First-principles data

Calculations on WMoB (Fmmm) with r²SCAN yield a cell volume per atom of 12.2 Å3/atom.
With r²SCAN, we obtain for PtAlSbO6 (P42nm) a bulk modulus B0 of 238 GPa.
With r²SCAN, we obtain for Zr in Cu at 500 K a free energy of solute segregation to grain boundaries of -1.06 eV, an E_seg at the most stable site of -1.22 eV and a change in crystal volume due to one solute atom of 11.8 Å3.
Calculations on a film of LiF (100) (Fm-3m) on ZnS (10-10) (P63mc) [4H polytype] with r2SCAN+rVV10 yield a work of separation per unit area of 0.333 J/m2, a shortest film–substrate distance of 2.08 Å and an interface dipole (ID) of -1.29 eV.